Computed values

CaAg5 in F-43m / vdW-DF-cx / density of states within about 0.2 eV of the Fermi energy 0.433 states/eV per atom
rock-salt tin monotelluride / hybrid DFT (HSE06) / a 6.354 Å / crystallographic density Dx 6.376 g/cm³ / average distance from each atom to its closest neighbor 3.177 Å / average distance between Sn and its 6 nearest neighbours 3.177 Å [experimental value: a = 6.313 Å (300 K), density 6.45 g/cm³ (298 K)]
SrCaZnAs2 in Cmc2_1, under biaxial strain of +0.8% in the (100) plane / DFT (r2SCAN) / lowest zone-center optical phonon frequency (negative if imaginary) 78.30 cm^-1
BaSrHgAs2 in Cmc2_1 / DFT (PBEsol) / compression modulus 42 GPa
ordered SnSe0.5S1.5 in R-3m / DFT (r2SCAN) / excess enthalpy over a mechanical mixture of Fd-3m SnS2 and Fd-3m SnSe2 2.949 meV/atom
Mn2InGe in P4/mmm / hybrid DFT (HSE06) (remark: doubtful: it relaxed to a cell whose proportions differ from the given one's by over 8%) / calculated electronic band gap 0.00 eV
Ba2CaMg6Sb6 in P-31m / DFT (PBEsol) / volume 30.5 Å³ per atom
V8Pd in I4/mmm / SG4 / density of states within about 0.2 eV of the Fermi energy 1.029 states/eV per atom
ordered In2S2Te0.5Se0.5 in Imm2, sheared by +1.5% between the [010] and [001] axes / rMS-RPBEl / strain energy 0.363 meV/atom / σ_shear 0.196 GPa
RuAuO3 in Pmmm / MACE-MPA-0 (machine-learned potential) (remark: doubtful: it relaxed to a cell whose proportions differ from the given one's by over 8%) / lowest zone-center optical phonon frequency (negative if imaginary) 95.69 cm^-1
LaSi3 in Pmmn / HSE12s / calculated electronic band gap 0.00 eV
GeSiC in Imm2, +1.5% uniaxial deformation along [100] / hybrid DFT (HSE06) / calculated electronic band gap 0.46 eV
KYIn2Cl6 in R3 / r2SCAN+rVV10 (remark: doubtful: it relaxed to a cell whose proportions differ from the given one's by over 8%) / electron effective mass 1.22 m0
MoNAs in Cmc2_1 / DFT (LDA) / volume 12.3 Å³ per atom
ordered In0.25Al0.75P0.25Sb0.75 in R3m / SevenNet-0 (machine-learned potential) (remark: without LO-TO splitting) / top zone-centre optical mode 403 cm^-1
NaC2N2Br in C2/m / PET-MAD-S 1.6 (machine-learned potential) / volume 18.9 Å³ per atom
LaCoSi in P4/nmm / SOGGA / volume 18.8 Å³ per atom
CoMoN2 in P63mc / DFT (r2SCAN) (remark: doubtful) / polycrystalline shear modulus in the Voigt-Reuss-Hill approximation 94.72 GPa / polycrystalline Young's modulus (Hill) 253.1 GPa / C11 461.1 GPa / C12 152.2 GPa / C13 111.9 GPa / C33 654.7 GPa
Co2NbSi2 in I4/mmm / DFT (PBEsol) / enthalpy of formation -0.63 eV atom⁻¹
In2Al2SbAs3 in P-4m2, -0.75% uniaxial strain along [001] / vdW-DF3-opt2 / strain energy 0.253 meV/atom / tension-positive uniaxial stress -0.362 GPa
Ba2ZrNbO6 in Fm-3m / hybrid DFT (HSE06) (remark: doubtful: it includes the strain energy of another functional's geometry) / enthalpy of formation -3.20 eV atom⁻¹
In3AlN2SbP in Cm / optPBE-vdW / enthalpy of formation -0.02 eV atom⁻¹
Sc2SbSe in P4/mmm, on the lattice of In2SbSe / DFT (PBEsol) / density of states within about 0.2 eV of the Fermi energy 0.569 states/eV per atom / mean Fermi velocity ⟨vF⟩ 4.572 10⁵ m/s
Hf3PbO8 in I-42m / DFT (PBEsol) / static dielectric constant κ 103.3
LuTi2Ga4 in I4/mmm, uniaxial ε_[001] = +3.6%, ε⊥ = 0 / DFT (r2SCAN) / lowest zone-center optical phonon frequency (negative if imaginary) 62.31 cm^-1
SrCa2As2 in P-3m1, under biaxial strain of -1.2% in the (0001) plane / DFT (PBEsol) / strain energy 1.921 meV/atom / ⟨σ∥⟩ (tension positive) -0.860 GPa
Sr2CdO2ClBr in I4mm / DFT (PBEsol) / volume 20.3 Å³ per atom
ordered KLi2As0.5Sb0.5 in Pmm2 / TASK / electron effective mass 0.39 m0
Zr2TiGeO8 in C222 / hybrid DFT (HSE06) / calculated electronic band gap 4.50 eV
ScSi in Pnma, on the lattice of TiSi / DFT (r2SCAN) / electron-phonon coupling constant λ 0.253 / electronic mean free path ℓ at 300 K 9.604 nm
CaLa2Li3 in P4/mmm / DFT (r2SCAN) / crystallographic density Dx 3.079 g/cm³ / average distance from each atom to its closest neighbor 3.399 Å / a 3.852 Å / c lattice constant 12.31 Å / mean distance d_avg of the 8 nearest atoms from the Li site 3.410 Å
MgAg2SnS4 in P-42m / r2SCAN+rVV10 / volume 23.5 Å³ per atom